Simulation summary

Ca$_2$Ga$_3$Si$_3$O$_{12}$F in P2$_1$/m, No. 11 by r2SCAN meta-GGA => volumetric mass density 4.08 g cm⁻³, signed distance to the hull of all other phases (positive above) 30 meV atom⁻¹, E$_{coh}$ per atom 5.78 eV atom⁻¹
GdNi2O4 in Fd-3m by r2SCAN meta-GGA => volumetric mass density 6.88 g cm⁻³, signed distance to the hull of all other phases (positive above) 197 meV atom⁻¹, E$_{coh}$ per atom 5.42 eV atom⁻¹, total DOS at the Fermi energy 0.56 per eV per atom
Au$_3$Sn$_4$ in R$\bar{3}$m, No. 166 by r2SCAN meta-GGA => volumetric mass density 10.54 g cm⁻³, signed distance to the hull of all other phases (positive above) 21 meV atom⁻¹, E$_{coh}$ per atom 3.39 eV atom⁻¹, total DOS at the Fermi energy 0.34 per eV per atom
brannerite-type manganese(II) metavanadate by r2SCAN meta-GGA => volumetric mass density 4.18 g cm⁻³, signed distance to the hull of all other phases (positive above) -15 meV atom⁻¹, E$_{coh}$ per atom 5.75 eV atom⁻¹
AgBi(CO$_3$)$_2$ in R3m, No. 160 by rev-vdW-DF2 => volumetric mass density 6.06 g cm⁻³, signed distance to the hull of all other phases (positive above) 52 meV atom⁻¹
Bi$_2$Ti$_2$O$_7$ (bismuth pyrotitanate) in P2$_1$, No. 4 by r2SCAN meta-GGA => volumetric mass density 7.38 g cm⁻³, signed distance to the hull of all other phases (positive above) 19 meV atom⁻¹, E$_{coh}$ per atom 5.49 eV atom⁻¹
Sn$_2$As$_5$ in C2/m, No. 12 by r2SCAN meta-GGA => volumetric mass density 4.75 g cm⁻³, signed distance to the hull of all other phases (positive above) 30 meV atom⁻¹, E$_{coh}$ per atom 3.00 eV atom⁻¹
Zr$_4$N$_3$H in R3m, No. 160 by r2SCAN meta-GGA => volumetric mass density 6.89 g cm⁻³, signed distance to the hull of all other phases (positive above) 7 meV atom⁻¹, E$_{coh}$ per atom 6.55 eV atom⁻¹, total DOS at the Fermi energy 0.23 per eV per atom
Y$_2$BiGaO$_5$ in P$\bar{6}$m2, No. 187 by r2SCAN meta-GGA => volumetric mass density 6.58 g cm⁻³, signed distance to the hull of all other phases (positive above) 83 meV atom⁻¹, E$_{coh}$ per atom 5.86 eV atom⁻¹, total DOS at the Fermi energy 0.05 per eV per atom
NbMoZn$_4$Ga$_2$ in P4/mmm, No. 123 by r2SCAN meta-GGA => volumetric mass density 8.36 g cm⁻³, E$_{coh}$ per atom 3.13 eV atom⁻¹, total DOS at the Fermi energy 0.359 per eV per atom
Ba$_6$CoSc$_2$Ta$_3$O$_{18}$ in R$\bar{3}$m, No. 166 by r2SCAN+rVV10 => volumetric mass density 7.15 g cm⁻³, signed distance to the hull of all other phases (positive above) 22 meV atom⁻¹, E$_{coh}$ per atom 6.76 eV atom⁻¹
cubic BAs in F-43m by r2SCAN+rVV10 => volumetric mass density 5.23 g cm⁻³, signed distance to the hull of all other phases (positive above) 7 meV atom⁻¹, E$_{coh}$ per atom 4.80 eV atom⁻¹ [measured: density = 5.22 g/cm³ (zincblende, 300 K)]
HfZrN in Cmmm by r2SCAN meta-GGA => volumetric mass density 9.97 g cm⁻³, signed distance to the hull of all other phases (positive above) 9 meV atom⁻¹, E$_{coh}$ per atom 6.98 eV atom⁻¹, total DOS at the Fermi energy 0.41 per eV per atom
Li$_3$Sr$_2$InO$_4$ in R3m, No. 160 by r2SCAN meta-GGA => volumetric mass density 4.27 g cm⁻³, signed distance to the hull of all other phases (positive above) 151 meV atom⁻¹, E$_{coh}$ per atom 4.30 eV atom⁻¹
MnAg$_3$ in I4/mmm, No. 139 by r2SCAN meta-GGA => volumetric mass density 9.29 g cm⁻³, signed distance to the hull of all other phases (positive above) 49 meV atom⁻¹, E$_{coh}$ per atom 2.92 eV atom⁻¹, total DOS at the Fermi energy 0.25 per eV per atom
OsAl$_2$ in P6$_2$22, No. 180 by r2SCAN meta-GGA => volumetric mass density 9.76 g cm⁻³, E$_{coh}$ per atom 5.71 eV atom⁻¹